Q: What does r2SCAN+rVV10 give for the ligand transfer F* + Hacac → acac* + HF, which hands acac to a top Al atom (originally bonded to 2 O and 2 F) on fluorinated α-Al2O3(0001), with 10.2 F per nm² (1.37 nm² cell) (remark: the starting site has a lower form)?
A: The Bader charge of the reacting Al atom at the transition state is 2.62 e, the Bader charge of the reacting F atom at the transition state is -0.80 e, the Bader charge of the reacting H atom at the transition state is 0.67 e and the Bader charge of the reacting O atom at the transition state is -1.31 e.